Nb3Mo2CrC5N (Cm) | r²SCAN (remark: not the ground state) | electronic density of states near the Fermi level (within about 0.4 eV): 0.444 states/eV per atom | electron spin polarization in an energy window around EF: 1.49 % | maximum local spin moment: 2.061 μB